Computed values

| Formula | Symmetry | System | Method | Remark | Result |
|---|---|---|---|---|---|
| δ-UO3 | - | - | r2SCAN+U | - | bulk modulus 163 GPa |
| AgCoF8 | #12 | - | r2SCAN+U | - | largest atomic moment 2.22 μB; magnetisation 0.18 T; lead of parallel spins over the best other order 0.0 meV per magnetic atom |
| LaGdCl6 | #2 | - | HSE06 hybrid DFT | - | theoretical least direct gap 5.47 eV |
| Ir5Sn7 | #107 | - | r2SCAN meta-GGA | - | formation energy -0.27 eV/atom |
| LaNi3 | #166 | - | r2SCAN meta-GGA | the magnetic order is undecided | net magnetic moment 0.07 μB/atom |
| BaSb | C2/m | - | r2SCAN meta-GGA | - | net magnetic moment 0.00 μB/atom |
| 1T-TiTe2 | P-3m1 | - | r2SCAN+rVV10 | - | net magnetic moment 0.00 μB/atom |
| Sr2CuTaO6 | #87 | - | HSE06 hybrid DFT | - | formation energy -2.41 eV/atom |
| B2Te2O7 | #5 | - | r2SCAN meta-GGA | - | volume 12.1 Å³/atom |
| GaI3 | R-3 | - | HSE06 hybrid DFT | - | theoretical band gap 2.03 eV |
| NdCrOS | #129 | double counting: following, kelvin: 600 | PBEsol+DMFT at 600 K, paramagnetic | 4f levels left out; 4f moments left out | paramagnet's gap by DMFT 1.4 eV; paramagnet's largest lasting local moment along one axis by DMFT 4.5 μB; largest instantaneous local moment along one axis by DMFT 4.55 μB |
| AcCl3 | #176 | - | r2SCAN+rVV10 | - | shear modulus 17 GPa; Young's modulus 43 GPa |
| GaV(OH)6 | #1 | - | r2SCAN+U+rVV10 | - | theoretical band gap 1.64 eV |
| LiLa(SO4)2 | P-3m1 | - | r2SCAN meta-GGA | - | volume 12.8 Å³/atom |
| Zr3FeB4 | #47 | - | DFT (PBE) | - | density 6.54 g/cm³; energy above competing phases 57 meV/atom; cohesive energy 6.83 eV/atom; states at Fermi level 0.32 per eV per atom |
| chalcopyrite MnSnAs2 | - | - | a study of an altermagnet's splitting in HSE06 (with r2SCAN's k-mesh correction) | - | mean altermagnetic splitting in HSE06 0.029 eV |